Simulation summary

[r2SCAN+rVV10] Y5As4Te (space group Immm, #71): small-sphere absorption in water over the 400–700 nm range = 9.9 μm²/μm³, small-sphere absorption in water over the 700–1350 nm range = 7.5 μm²/μm³
[r2SCAN] BaLa2(Te3O8)(TeO3)2 (space group C2/c, #15): E_form = -2.01 eV atom⁻¹
[r2SCAN+rVV10] CsAg2YCl6 (space group R3): average electron effective mass = 0.43 mₑ
[r2SCAN] Sc3Zr3RhTe2 (space group P-62m, #189): principal EFG component Vzz at the Sc site = -2.49 ×10²¹ V/m², asymmetry parameter of the electric field gradient at Sc = 0.14, magnitude of the Sc quadrupole coupling constant = 13.3 MHz, highest ν_NQR(Sc) = 2.84 MHz, principal EFG component Vzz at the Zr site = 4.83 ×10²¹ V/m², asymmetry parameter of the electric field gradient at Zr = 0.84
[r2SCAN] stillwellite-type CaBPO5: number of electrons in occupied 2p states per B atom = 1.1, centroid of the occupied B 2p PDOS (E_VBM = 0) = -6.66 eV, number of electrons in occupied 3p states per P atom = 1.1, centroid of the occupied P 3p PDOS (E_VBM = 0) = -5.79 eV, number of electrons in occupied 2p states per O atom = 5.0, centroid of the occupied O 2p PDOS (E_VBM = 0) = -3.56 eV
[HSE06] Sr4Mn2O7 (space group P21/c, #14): maximum absolute site-projected moment within Mn spheres = 3.16 μB
[r2SCAN] BaCu2As2 (space group P4/mmm, #123): unscreened plasma energy of the conduction electrons = 4.53 eV, smallest eigenvalue of the unscreened plasma frequency tensor = 4.11 eV, lowest plasmon energy = 12.71 eV, fraction of incident sunlight absorbed by an opaque specimen = 52 %, daylight transmission at 10 nm thickness = 46 %, width of the photon-energy range with hyperbolic dispersion = 0.00 eV
[r2SCAN] Ba2PtAu (space group Amm2, #38): average interband ε₂ between 800 and 2500 nm = 6.9
[r2SCAN] Pd7Bi2Te2 (space group C2/m): principal EFG component Vzz at the Bi site = -64.7 ×10²¹ V/m², asymmetry parameter of the electric field gradient at Bi = 0.23, magnitude of the Bi quadrupole coupling constant = 660 MHz, highest ν_NQR(Bi) = 110 MHz, principal EFG component Vzz at the Te site = -18.4 ×10²¹ V/m², asymmetry parameter of the electric field gradient at Te = 0.74
[r2SCAN] cubic Laves phase SrPd2 (space group Fd-3m): reflectivity at 450 nm = 46 %, reflectivity at 550 nm = 61 %, reflectivity at 633 nm = 57 %, reflectivity at 650 nm = 56 %
[r2SCAN] CaCoIr2Ga4 (space group R-3m, #166): Ca-3d N(EF) per eV per Ca atom = 0.28, Co-3d N(EF) per eV per Co atom = 0.53, Ir-5d N(EF) per eV per Ir atom = 0.42, Ga-4s N(EF) per eV per Ga atom = 0.040, Ga-4p N(EF) per eV per Ga atom = 0.23
[r2SCAN+U] AlW2MoO8 (space group P2/c, #13): C11 = 382 GPa, C12 = 157 GPa, C13 = 174 GPa, C22 = 325 GPa, C23 = 171 GPa, C33 = 268 GPa
[r2SCAN] Y3ScNi8 (space group R3m, #160): Y-4d N(EF) per eV per Y atom = 0.32, Sc-3d N(EF) per eV per Sc atom = 0.42, Ni-3d N(EF) per eV per Ni atom = 0.35
[r2SCAN+U] Ra3Bi2FeO9 (space group P-3m1, #164): theoretical Eg (with SOC) = 0.00 eV
[r2SCAN] SrY2O4 (space group Cmcm, #63): average electron effective mass = 0.73 mₑ
[r2SCAN+rVV10] Sr3AlP3 (space group Pnma): volume = 26.1 Å^3/atom